Calculated properties

1. PbMnBr4 (space group P2/m), sheet, 1 layer: HISS magnetic moment 0.83 Bohr magnetons per atom
2. WSSe (space group Pm), sheet, 1 layer: TASK hole effective mass (harmonic mean over directions) 0.392 mₑ
3. LaAl2C2 (space group P-3m1), neutral C vacancy, 30-atom cell: r2SCAN mean density of states in a window of roughly ±0.4 eV centred on EF 0.252 states/eV per atom
4. Hf2VC3(110) (space group I4/mmm), 9.0 Å film: PBEsol E_vac − EF 3.86 eV